{"formula": "NiAs-type titanium arsenide", "case": "started as NiAs type", "xc": "r²SCAN", "stiffness matrix element C13 [GPa]": 104.0, "stiffness matrix element C33 [GPa]": 216.4, "stiffness matrix element C44 [GPa]": 117.5, "energy relative to the P63/mmc phase [meV/atom]": 6.62, "Voigt-Reuss-Hill Poisson ratio ν_VRH": 0.253, "polycrystalline longitudinal sound velocity [km/s]": 6.232}
{"formula": "tetragonal C2NbSi", "sg": "P-4m2", "xc": "PBE", "stiffness matrix element C13 [GPa]": 141.2, "stiffness matrix element C33 [GPa]": 300.4, "stiffness matrix element C44 [GPa]": 59.39, "Voigt-Reuss-Hill Poisson ratio ν_VRH": 0.383, "polycrystalline longitudinal sound velocity [km/s]": 7.176, "isotropic aggregate VS [km/s]": 3.123}
{"formula": "trigonal gallium aluminum nitride GaAl5N6", "sg": "P31m", "xc": "PBE", "stiffness matrix element C13 [GPa]": 93.21, "stiffness matrix element C33 [GPa]": 363.0, "stiffness matrix element C44 [GPa]": 106.6, "Voigt-Reuss-Hill Poisson ratio ν_VRH": 0.243, "Vickers hardness HV from an empirical formula [GPa]": 17.88, "polycrystalline longitudinal sound velocity [km/s]": 9.714}
{"formula": "tetragonal sodium", "sg": "I4/mmm", "xc": "r²SCAN+SOC", "stiffness matrix element C13 [GPa]": 7.06, "stiffness matrix element C33 [GPa]": 9.00, "stiffness matrix element C44 [GPa]": 6.16, "Voigt-Reuss-Hill Poisson ratio ν_VRH": 0.338, "observed": "Na (Im-3m): Poisson's ratio 0.32 (polycrystal)"}
{"formula": "trigonal ordered In0.5Al0.5BN2", "sg": "P3m1", "xc": "PBE", "stiffness matrix element C13 [GPa]": 102.5, "stiffness matrix element C33 [GPa]": 594.8, "stiffness matrix element C44 [GPa]": 72.31}
{"formula": "hexagonal ordered In0.5Ga0.5S", "sg": "P63mc", "xc": "PBE+D3(BJ)", "stiffness matrix element C13 [GPa]": 11.32, "stiffness matrix element C33 [GPa]": 40.14, "stiffness matrix element C44 [GPa]": 10.02}
{"formula": "rhombohedral C2SiTi", "sg": "R3m", "xc": "PBEsol", "stiffness matrix element C13 [GPa]": 101.9, "stiffness matrix element C33 [GPa]": 372.4, "stiffness matrix element C44 [GPa]": 23.56, "Voigt-Reuss-Hill Poisson ratio ν_VRH": 0.348}
{"formula": "hexagonal barium beryllium oxide BaBe3O4", "sg": "P-62c", "xc": "r²SCAN", "stiffness matrix element C13 [GPa]": 59.11, "stiffness matrix element C33 [GPa]": 286.4, "stiffness matrix element C44 [GPa]": 59.80, "Voigt-Reuss-Hill Poisson ratio ν_VRH": 0.260, "polycrystalline longitudinal sound velocity [km/s]": 7.597, "isotropic aggregate VS [km/s]": 4.325}
{"formula": "rhombohedral MgPbSeTe", "sg": "R3m", "xc": "LDA", "stiffness matrix element C13 [GPa]": 26.85, "stiffness matrix element C33 [GPa]": 84.50, "stiffness matrix element C44 [GPa]": 6.35}
{"formula": "YAl4N5", "sg": "I4/m", "xc": "PBE", "stiffness matrix element C13 [GPa]": 126.1, "stiffness matrix element C33 [GPa]": 289.1, "stiffness matrix element C44 [GPa]": 100.7, "Voigt-Reuss-Hill Poisson ratio ν_VRH": 0.258, "polycrystalline longitudinal sound velocity [km/s]": 9.069, "isotropic aggregate VS [km/s]": 5.179}
{"formula": "2H-Si0.5Ge0.5", "xc": "r²SCAN", "stiffness matrix element C13 [GPa]": 27.83, "stiffness matrix element C33 [GPa]": 204.4, "stiffness matrix element C44 [GPa]": 50.19, "Voigt-Reuss-Hill Poisson ratio ν_VRH": 0.203, "Vickers hardness HV from an empirical formula [GPa]": 9.480, "polycrystalline longitudinal sound velocity [km/s]": 6.575}
{"formula": "trigonal ordered In0.5Al0.5N", "sg": "P3m1", "xc": "LDA", "stiffness matrix element C13 [GPa]": 98.99, "stiffness matrix element C33 [GPa]": 351.7, "stiffness matrix element C44 [GPa]": 65.36, "Voigt-Reuss-Hill Poisson ratio ν_VRH": 0.295, "Vickers hardness HV from an empirical formula [GPa]": 12.00, "polycrystalline longitudinal sound velocity [km/s]": 7.009}
{"formula": "hexagonal lithium barium phosphide LiBaP", "sg": "P-62m", "xc": "PBEsol", "stiffness matrix element C13 [GPa]": 30.41, "stiffness matrix element C33 [GPa]": 80.88, "stiffness matrix element C44 [GPa]": 31.20}
{"formula": "hexagonal BInNP", "sg": "P-6m2", "xc": "LDA", "stiffness matrix element C13 [GPa]": 8.61, "stiffness matrix element C33 [GPa]": 23.21, "stiffness matrix element C44 [GPa]": 3.03, "Voigt-Reuss-Hill Poisson ratio ν_VRH": 0.332}
{"formula": "tetragonal CuO2Sr", "xc": "PBEsol", "stiffness matrix element C13 [GPa]": 47.87, "stiffness matrix element C33 [GPa]": 174.3, "stiffness matrix element C44 [GPa]": 54.41, "Voigt-Reuss-Hill Poisson ratio ν_VRH": 0.260, "polycrystalline longitudinal sound velocity [km/s]": 6.078, "isotropic aggregate VS [km/s]": 3.461}
{"formula": "hexagonal intermetallic SrIn2", "sg": "P6/mmm", "xc": "LDA", "remark": "doubtful: it relaxed to a cell whose proportions differ from the given one's by over 8%", "stiffness matrix element C13 [GPa]": 29.36, "stiffness matrix element C33 [GPa]": 36.28, "stiffness matrix element C44 [GPa]": 33.62, "Voigt-Reuss-Hill Poisson ratio ν_VRH": 0.234, "polycrystalline longitudinal sound velocity [km/s]": 3.434, "isotropic aggregate VS [km/s]": 2.023}